We ran PET-OMAD-S (machine-learned potential) on the yttrium aluminum oxide YAl3O6 (R3, no. 146) (uniaxial strain ε = +2.4% along [0001]) and found that its energy relative to the unstrained cell is 4.895 meV/atom and its uniaxial stress, positive in tension is 6.728 GPa.
We ran PBE on YCuOTe (Pmm2, no. 25) and found that its volume is 21.4 Å³ per atom.
We ran rigid-ion Morse (force field) on ordered Mg0.25Zn0.75O (Amm2, no. 38) (under biaxial strain of -1.2% in the (010) plane) and found that its energy relative to the unstrained cell is 2.403 meV/atom and its mean in-plane stress, positive in tension is -2.641 GPa.
We ran r²SCAN on a 2D sheet of ordered GaTe0.5Se0.5 (biaxially strained in plane by +3%) and found that its theoretical smallest direct gap is 1.582 eV.
We ran vdW-DF-C09 on PSeS (C2/m, no. 12) and found that its volume is 21.0 Å³ per atom.
We ran LDA on ordered Ge0.5Sn0.5O (P4mm, no. 99) and found that its volume is 15.1 Å³ per atom.
When ordered Sn0.5Ge0.5OS (Cmmm, no. 65) (12 GPa) is calculated with PBE (remark: doubtful), the density of states within about 0.2 eV of the Fermi level is 0.076 states/eV per atom.
When the rubidium chromium molybdenum oxide Rb2CrMo3O12 (R-3m, no. 166) is calculated with PBE+U, the formation energy is -2.09 eV per atom.